zinc dichloride (ZnCl₂) (Pna2₁) by r2SCAN+rVV10 => average self-force constant of Zn 127 N/m, average self-force constant of Cl 92 N/m
InNi₂SbTi₂ (I-42d) by r²SCAN => average self-force constant of Ti 146 N/m, average self-force constant of Ni 163 N/m, average self-force constant of In 166 N/m, average self-force constant of Sb 197 N/m